Computed values

## ZrTi2N3 [Immm], +1% biaxial strain in the (010) plane, other dimensions held
AM05 results
density of states within about 0.2 eV of the Fermi energy: 0.425 states/eV per atom

## Sc2TiSiO7 [Cm, No. 8]
DFT-PBE results
a: 6.465 Å
lattice parameter b: 8.772 Å
lattice parameter c: 5.002 Å
D_calc: 3.326 g cm⁻³
average nearest-neighbor distance ⟨dNN⟩: 1.790 Å
β (conventional cell): 102.1 deg